First-principles data

Calculations on an adlayer of atomic Al on Rh(111) (1.01 nm² cell) with rev-vdW-DF2 (remark: not checked against measurements) yield a mean formation energy per adsorbate (1.0 per nm², against Al(s)) of -1.11 eV, a mean formation energy per adsorbate (7.9 per nm², against Al(s)) of -1.26 eV, a mean formation energy per adsorbate (9.9 per nm², against Al(s)) of -1.27 eV, a mean formation energy per adsorbate (11.9 per nm², against Al(s)) of -1.24 eV, a mean formation energy per adsorbate (13.9 per nm², against Al(s)) of -1.14 eV and a mean formation energy per adsorbate (15.9 per nm², against Al(s)) of -1.02 eV.